Simulation summary

We ran r2SCAN+SOC on Zr3Nb2MoN6 (P3m1) and found that its N(E) within ~0.4 eV of E_F is 0.386 states/eV per atom.